## zinc blende SiGe, carbon at an interstitial site, an ordered alloy, charge +1, spin 1/2, about C2v symmetry, nucleus: Si with 4 Ge at 2.38 to 2.40 Å, 5.39 Å from the atom with the most spin, mean of 4 alike
r2SCAN on HSE06 geometries results
remark: sensitive to the k-mesh
atomic spin population (Voronoi partitioning): 0.014 electrons